Crystal; Space group; Case; Theory; Remark; Result
zinc blende BP; #216; point defect As_B, charge +1, 1 unpaired electron, no free-carrier scattering, 1e20 defects/cm³; PBEsol (partly with r2SCAN force constants) + T-matrix and Boltzmann transport; "the same calculation in r2SCAN missed its lab check on dopants that give free carriers; leaves out scattering by the defect's spin or reorientation; from a small supercell, whose images affect the defect strongly"; "κL (300 K, defect mass perturbation only) 171 W m⁻¹ K⁻¹; LTC at 300 K with the defect modelled solely by changes in interatomic force constants 215 W m⁻¹ K⁻¹"
monoclinic HfO2; P21/c; interstitial Li, charge +1, no free-carrier scattering, 1e20 defects/cm³, axes a < b < c; PBEsol (partly with r2SCAN force constants) + T-matrix and Boltzmann transport; "the same calculation in r2SCAN missed its lab check on dopants that give free carriers; the defect's scattering is probably a little low; the host's anharmonic force constants fit less well than usual"; "lattice thermal conductivity κ_lat in the [100] direction at 300 K 12.0 W m⁻¹ K⁻¹; κL along b at 300 K 13.6 W m⁻¹ K⁻¹; lattice thermal conductivity perpendicular to the ab plane at 300 K 10.4 W m⁻¹ K⁻¹"
zinc-blende AlAs; F-43m; P on Al's site, charge +2, no free-carrier scattering, 1e20 defects/cm³; r2SCAN + T-matrix and Boltzmann transport; "this method missed its lab check on dopants that give free carriers; the defect's scattering is probably a little low"; "lattice thermal conductivity (T = 300 K, boundary mean free path Λb = 20 nm) 7.74 W m⁻¹ K⁻¹; lattice thermal conductivity (T = 300 K, boundary mean free path Λb = 100 nm) 18.7 W m⁻¹ K⁻¹; lattice thermal conductivity (T = 300 K, boundary mean free path Λb = 1000 nm) 39.4 W m⁻¹ K⁻¹"
zinc-blende InAs; F-43m; C on As's site, charge -1, no free-carrier scattering, 1e20 defects/cm³; r2SCAN + T-matrix and Boltzmann transport; "this method missed its lab check on dopants that give free carriers; the defect's scattering is probably a little low; the host's gap nearly or wholly closes in this functional"; LTC at 300 K with the defect modelled solely by changes in interatomic force constants 18.8 W m⁻¹ K⁻¹
ZB GaAs; -; point defect Pt_Ga, charge -1, no free-carrier scattering; HSE06 (partly with r2SCAN force constants) + T-matrix and Boltzmann transport; "the same calculation in r2SCAN missed its lab check on dopants that give free carriers; the defect's scattering is probably a little low; rough, as its electronic state depends on the k-points; the force constants are rough"; "κph (T = 300 K, n_def = 1 × 10¹⁷ cm⁻³) 46.0 W m⁻¹ K⁻¹; kL (300 K, defect conc. 1e18 cm⁻³) 44.6 W m⁻¹ K⁻¹; lattice thermal conductivity at 300 K for a defect concentration of 1 × 10¹⁹ cm⁻³ 36.6 W m⁻¹ K⁻¹; κ_latt(300 K) at a defect concentration of 1×10²⁰ cm⁻³ 19.5 W m⁻¹ K⁻¹; phononic thermal conductivity at 300 K with 1 × 10²¹ defects per cubic centimetre 7.08 W m⁻¹ K⁻¹"
diamond (C); -; point defect Mo_C, neutral, 2 unpaired electrons, 1e20 defects/cm³; PBEsol (partly with r2SCAN force constants) + T-matrix and Boltzmann transport; "the same calculation in r2SCAN missed its lab check; leaves out scattering by the defect's spin or reorientation; from a small supercell, whose images affect the defect strongly"; "lattice thermal conductivity (T = 300 K, boundary mean free path Λb = 20 nm) 62.2 W m⁻¹ K⁻¹; lattice thermal conductivity (T = 300 K, boundary mean free path Λb = 100 nm) 162 W m⁻¹ K⁻¹; lattice thermal conductivity (T = 300 K, boundary mean free path Λb = 1000 nm) 294 W m⁻¹ K⁻¹"
monoclinic Ga2O3; -; O vacancy, threefold (two tetrahedral Ga neighbors) O site, neutral, averaged over directions; r2SCAN + T-matrix and Boltzmann transport; "this method missed its lab check; a lower structure may have been missed; this charge state may not be the stable one"; "κph (T = 300 K, n_def = 1 × 10¹⁷ cm⁻³) 18.7 W m⁻¹ K⁻¹; kL (300 K, defect conc. 1e18 cm⁻³) 18.7 W m⁻¹ K⁻¹; lattice thermal conductivity at 300 K for a defect concentration of 1 × 10¹⁹ cm⁻³ 18.5 W m⁻¹ K⁻¹; κ_latt(300 K) at a defect concentration of 1×10²⁰ cm⁻³ 16.7 W m⁻¹ K⁻¹; phononic thermal conductivity at 300 K with 1 × 10²¹ defects per cubic centimetre 11.2 W m⁻¹ K⁻¹"
4H-SiC; -; point defect F_C, 4H polytype, hexagonal (h) C site, charge +3, no free-carrier scattering, averaged over directions; r2SCAN + T-matrix and Boltzmann transport; "this method missed its lab check on dopants that give free carriers; the defect's scattering is probably a little low; rough, as a distortion around the defect is nearly unstable"; "κph (T = 300 K, n_def = 1 × 10¹⁷ cm⁻³) 426 W m⁻¹ K⁻¹; kL (300 K, defect conc. 1e18 cm⁻³) 405 W m⁻¹ K⁻¹; lattice thermal conductivity at 300 K for a defect concentration of 1 × 10¹⁹ cm⁻³ 329 W m⁻¹ K⁻¹; κ_latt(300 K) at a defect concentration of 1×10²⁰ cm⁻³ 180 W m⁻¹ K⁻¹"
diamond cubic Si; Fd-3m; Co on Si's site, charge -1, no free-carrier scattering, 1e20 defects/cm³; r2SCAN + T-matrix and Boltzmann transport; "this method missed its lab check on dopants that give free carriers; rough, as its electronic state depends on the k-points; its structure depends on the supercell's size"; "κL (300 K, defect mass perturbation only) 120 W m⁻¹ K⁻¹; LTC at 300 K with the defect modelled solely by changes in interatomic force constants 61.7 W m⁻¹ K⁻¹"
beta-Si3N4; #176; point defect Er_Si, charge -1, no free-carrier scattering, 1e20 defects/cm³; r2SCAN + T-matrix and Boltzmann transport; "this method missed its lab check on dopants that give free carriers; the defect's scattering is probably a little low; this method makes the pure crystal's conductivity far too high"; "κ_lat perpendicular to c at 300 K 37.9 W m⁻¹ K⁻¹; lattice thermal conductivity along the c axis at 300 K 71.4 W m⁻¹ K⁻¹"
rutile SnO2; -; point defect Au_Sn, charge +1, no free-carrier scattering, averaged over directions; HSE06 (partly with r2SCAN force constants) + T-matrix and Boltzmann transport; "the same calculation in r2SCAN missed its lab check on dopants that give free carriers; the defect's scattering is probably a little low"; "κph (T = 300 K, n_def = 1 × 10¹⁷ cm⁻³) 47.7 W m⁻¹ K⁻¹; kL (300 K, defect conc. 1e18 cm⁻³) 47.6 W m⁻¹ K⁻¹; lattice thermal conductivity at 300 K for a defect concentration of 1 × 10¹⁹ cm⁻³ 46.8 W m⁻¹ K⁻¹; κ_latt(300 K) at a defect concentration of 1×10²⁰ cm⁻³ 40.7 W m⁻¹ K⁻¹; phononic thermal conductivity at 300 K with 1 × 10²¹ defects per cubic centimetre 22.7 W m⁻¹ K⁻¹"
Mg1 O1; #225; point defect B_i, charge +3, no free-carrier scattering, 1e20 defects/cm³; HSE06 (partly with r2SCAN force constants) + T-matrix and Boltzmann transport; "the same calculation in r2SCAN missed its lab check on dopants that give free carriers; the defect's scattering is probably a little low"; "lattice thermal conductivity (T = 300 K, boundary mean free path Λb = 20 nm) 14.1 W m⁻¹ K⁻¹; lattice thermal conductivity (T = 300 K, boundary mean free path Λb = 100 nm) 20.9 W m⁻¹ K⁻¹; lattice thermal conductivity (T = 300 K, boundary mean free path Λb = 1000 nm) 28.1 W m⁻¹ K⁻¹"
cubic BN; -; -; r2SCAN + Boltzmann transport (3- and 4-phonon scattering); only informally compared with measurements; lattice thermal conductivity at 300 K without isotope scattering 1830 W m⁻¹ K⁻¹
B4 ZnO; -; point defect Sb_Zn, charge +1, no free-carrier scattering, averaged over directions; HSE06 (partly with r2SCAN force constants) + T-matrix and Boltzmann transport; "the same calculation in r2SCAN missed its lab check on dopants that give free carriers; the defect's scattering is probably a little low"; "κph (T = 300 K, n_def = 1 × 10¹⁷ cm⁻³) 53.9 W m⁻¹ K⁻¹; kL (300 K, defect conc. 1e18 cm⁻³) 51.8 W m⁻¹ K⁻¹; lattice thermal conductivity at 300 K for a defect concentration of 1 × 10¹⁹ cm⁻³ 42.1 W m⁻¹ K⁻¹; κ_latt(300 K) at a defect concentration of 1×10²⁰ cm⁻³ 22.9 W m⁻¹ K⁻¹; phononic thermal conductivity at 300 K with 1 × 10²¹ defects per cubic centimetre 6.92 W m⁻¹ K⁻¹"
rutile GeO2; P42/mnm; Sb on Ge's site, charge +1, no free-carrier scattering, 1e20 defects/cm³, averaged over directions; HSE06 (partly with r2SCAN force constants) + T-matrix and Boltzmann transport; "the same calculation in r2SCAN missed its lab check on dopants that give free carriers; the defect's scattering is probably a little low"; LTC at 300 K with the defect modelled solely by changes in interatomic force constants 50.4 W m⁻¹ K⁻¹
bixbyite In2O3; #206; point defect Pt_In, S6-symmetric In site, charge +1, no free-carrier scattering, 1e20 defects/cm³; r2SCAN + T-matrix and Boltzmann transport; "this method missed its lab check on dopants that give free carriers; the defect's scattering is probably a little low"; LTC at 300 K with the defect modelled solely by changes in interatomic force constants 12.8 W m⁻¹ K⁻¹
cubic GaSb; -; point defect Ge_Ga, charge +1, no free-carrier scattering, 1e20 defects/cm³; PBEsol (partly with r2SCAN force constants) + T-matrix and Boltzmann transport; "the same calculation in r2SCAN missed its lab check on dopants that give free carriers; the defect's scattering is probably a little low; the change in the bonds probably reaches beyond the atoms calculated; the host's gap nearly or wholly closes in this functional"; LTC at 300 K with the defect modelled solely by changes in interatomic force constants 28.0 W m⁻¹ K⁻¹
wurtzite AlN; #186; point defect C_Al, charge +1, no free-carrier scattering, 1e20 defects/cm³; PBEsol (partly with r2SCAN force constants) + T-matrix and Boltzmann transport; "the same calculation in r2SCAN missed its lab check on dopants that give free carriers; the defect's scattering is probably a little low"; "κ_lat perpendicular to c at 300 K 224 W m⁻¹ K⁻¹; lattice thermal conductivity along the c axis at 300 K 203 W m⁻¹ K⁻¹"
zinc blende InP; -; point defect Ti_In, charge +1, no free-carrier scattering, 1e20 defects/cm³; r2SCAN + T-matrix and Boltzmann transport; "this method missed its lab check on dopants that give free carriers; the defect's scattering is probably a little low"; "lattice thermal conductivity (T = 300 K, boundary mean free path Λb = 20 nm) 3.80 W m⁻¹ K⁻¹; lattice thermal conductivity (T = 300 K, boundary mean free path Λb = 100 nm) 8.40 W m⁻¹ K⁻¹; lattice thermal conductivity (T = 300 K, boundary mean free path Λb = 1000 nm) 16.9 W m⁻¹ K⁻¹"
α-Al2O3; -; Al vacancy, charge -3, no free-carrier scattering, averaged over directions; PBEsol (partly with r2SCAN force constants) + T-matrix and Boltzmann transport; "the same calculation in r2SCAN missed its lab check on dopants that give free carriers; the defect's scattering is probably a little low; the change in the bonds probably reaches beyond the atoms calculated; a lower structure may have been missed; this charge state may not be the stable one"; "κph (T = 300 K, n_def = 1 × 10¹⁷ cm⁻³) 36.4 W m⁻¹ K⁻¹; kL (300 K, defect conc. 1e18 cm⁻³) 36.3 W m⁻¹ K⁻¹; lattice thermal conductivity at 300 K for a defect concentration of 1 × 10¹⁹ cm⁻³ 35.1 W m⁻¹ K⁻¹; κ_latt(300 K) at a defect concentration of 1×10²⁰ cm⁻³ 27.7 W m⁻¹ K⁻¹; phononic thermal conductivity at 300 K with 1 × 10²¹ defects per cubic centimetre 14.4 W m⁻¹ K⁻¹"
wurtzite GaN; #186; point defect Li_Ga, charge -2, no free-carrier scattering, 1e20 defects/cm³, averaged over directions; PBEsol (partly with r2SCAN force constants) + T-matrix and Boltzmann transport; the same calculation in r2SCAN missed its lab check on dopants that give free carriers; κL (300 K, defect mass perturbation only) 155 W m⁻¹ K⁻¹
Ga1 In1 O4 Zn1; #160; point defect F_O, ordered model, (1 Ga + 3 Zn)-coordinated O site, charge +1, no free-carrier scattering, 1e20 defects/cm³, averaged over directions; PBEsol (partly with r2SCAN force constants) + T-matrix and Boltzmann transport; "the same calculation in r2SCAN missed its lab check on dopants that give free carriers; the defect's scattering is probably a little low; the real, disordered material conducts heat much less well"; LTC at 300 K with the defect modelled solely by changes in interatomic force constants 20.2 W m⁻¹ K⁻¹
zinc blende GaP; #216; point defect Sb_Ga, charge +2, no free-carrier scattering, 1e20 defects/cm³; HSE06 (partly with r2SCAN force constants) + T-matrix and Boltzmann transport; "the same calculation in r2SCAN missed its lab check on dopants that give free carriers; the defect's scattering is probably a little low"; LTC at 300 K with the defect modelled solely by changes in interatomic force constants 89.5 W m⁻¹ K⁻¹
cubic BAs; F-43m; P on B's site, charge +2, no free-carrier scattering; PBEsol (partly with r2SCAN force constants) + T-matrix and Boltzmann transport; "the same calculation in r2SCAN missed its lab check on dopants that give free carriers; from a small supercell, whose images affect the defect strongly"; "κph (T = 300 K, n_def = 1 × 10¹⁷ cm⁻³) 1240 W m⁻¹ K⁻¹; kL (300 K, defect conc. 1e18 cm⁻³) 1150 W m⁻¹ K⁻¹; lattice thermal conductivity at 300 K for a defect concentration of 1 × 10¹⁹ cm⁻³ 741 W m⁻¹ K⁻¹; κ_latt(300 K) at a defect concentration of 1×10²⁰ cm⁻³ 272 W m⁻¹ K⁻¹; phononic thermal conductivity at 300 K with 1 × 10²¹ defects per cubic centimetre 99.5 W m⁻¹ K⁻¹"